According to r²SCAN, tetragonal Sc5Ru4Rh in P4/mmm, #123 has an optical reflectivity R at 450 nm of 38 %, an optical reflectivity R at 550 nm of 41 %, an optical reflectivity R at 633 nm of 34 % and an optical reflectivity R at 650 nm of 33 %.
At the r²SCAN level, cubic Ta6RhSb in Pm-3, #200 shows an optical reflectivity R at 450 nm of 56 %, an optical reflectivity R at 550 nm of 64 %, an optical reflectivity R at 633 nm of 67 % and an optical reflectivity R at 650 nm of 67 %.